Calculated properties

At the r2SCAN with HSE06 band edges level, Co substituting for Mo (Co_Mo) in MoTeO₆ in R3̄ (remark: further charges may be stable) shows an emission linewidth at 300 K for hole capture by the -2 charge state of 0.43 eV.

According to r2SCAN with HSE06 band edges, N substituting for O (N_O) in ordered Hf₀.₇₅Ti₀.₂₅O₂ in P1̄ (2i Wyckoff site with reduced coordinates (0.04, 0.03, 0.62)) (remark: further charges may be stable) has a photoluminescence linewidth at 300 K for recombination of a conduction-band electron with the defect in charge state 0 of 0.70 eV.

At the r2SCAN+rVV10 with HSE06 band edges level, a vacancy on the F sublattice (v_F) in VOF₃ in P2₁/c (Wyckoff position 4e at (0.41, 0.61, 0.81)) (remark: further charges may be stable) shows an emission linewidth at 300 K for hole capture by the 0 charge state of 0.57 eV.

According to r2SCAN+rVV10 with HSE06 band edges, F substituting for Se (F_Se) in ordered Mg₀.₇₅Zn₀.₂₅Se in P4̄3m (remark: further charges may be stable) has an emission linewidth at 300 K for hole capture by the -1 charge state of 0.57 eV.

According to r2SCAN with HSE06 band edges, Sn on the Zn site (Sn_Zn) in kesterite Cu₂ZnSnSe₄ (remark: further charges may be stable) has an emission linewidth at 300 K for hole capture by the +1 charge state of 0.25 eV.

At the r2SCAN with HSE06 band edges level, Be substituting for Y (Be_Y) in cubic Y₂O₃ (site 8a: 0 0 0) shows a photoluminescence linewidth at 300 K for recombination of a conduction-band electron with the defect in charge state 0 of 0.65 eV.

At the r2SCAN with HSE06 band edges level, F on O's site in KBaYSi2O7 in P21/c (site 4e at 0.26 0.54 0.63) shows an emission linewidth at 300 K for hole capture by the -1 charge state of 0.81 eV.

At the r2SCAN with HSE06 band edges level, Mg on the Cu site (Mg_Cu) in CuMgVO₄ in Cmcm (remark: further charges may be stable) shows an emission linewidth at 300 K for hole capture by the 0 charge state of 0.52 eV.